Computed values

Mo(N(CH3)2)4 adsorbed on Mo(110) precovered with 14.3 Si per nm² (slab area 1.75 × 10⁻¹⁴ cm² per cell) was studied in r2SCAN+rVV10//rev-vdW-DF2 (remark: the same calculation in rev-vdW-DF2 missed its lab check on clean surfaces; includes a transfer of charge that depends on the cell, and is probably overstated; an adsorbed state may be short-lived; it binds differently on the clean surface), where its change in adsorption energy from the clean surface (positive if weaker) equals 2.86 eV.
Within optB88-vdW//rev-vdW-DF2, atomic O coadsorbed with Cp on Rh(111) (Cp preadsorbed at 1.9 per nm²) (slab area 1.57 × 10⁻¹⁴ cm² per cell) (remark: the same calculation in rev-vdW-DF2 missed its lab check on clean surfaces; the clean surface's cell may differ in width) is found to have a change in adsorption energy from the clean surface (positive if weaker) of -0.03 eV.